DFT results

formula & system & functional & remark & result \\
\hline
a free-standing (001) film of 6 cation layers cut from antipolar orthorhombic (Pbca) HfO2 & indexed on a 10.0 × 5.2 × 5.0 Å cell, bare, doped with 2 La for Hf and 1 O vacancy per 52 Å² cell, dopants in the middle layers & one-shot HSE06 on r2SCAN+rVV10 orbitals and geometries & not checked against measurements & energy of solution of lanthanum from hexagonal La2O3, forming monoclinic HfO2 0.575 eV per La \\
polar o-phase (Pca21) Hf0.5Zr0.5O2 (001) film with 6 layers of metal ions and vacuum on both sides & polar axis c, Hf and Zr in alternate planes, 1×2 cell, with 2 × (OH⁻ added on the positive face and H⁺ added on the negative face), doped with 1 La for Hf and 1 F for O per 53 Å² cell, dopants in the middle layers & r2SCAN+rVV10 & not checked against measurements; includes a lasting rearrangement of the host; includes a rearrangement of a face & La substitution energy, hexagonal La2O3 and HF consumed and monoclinic HfO2 and H2O produced -0.823 eV per La \\
freestanding (101)-oriented tetragonal ZrO2 (P42/nmc) thin film with a thickness of 6 cation layers & (hkl) relative to a 3.6 Å × 3.6 Å × 5.2 Å cell, 1 × 2 in-plane supercell, adsorbate-free, 2 La on Zr sites with 1 V_O per 91 Å² cell, dopants in the slab's central layers & r2SCAN on r2SCAN+rVV10 geometries & not checked against measurements; the doped film is only metastable & energy of solution of lanthanum from hexagonal La2O3, forming monoclinic ZrO2 0.333 eV per La; size of the change in the vacuum-level discontinuity caused by doping 0.11 eV \\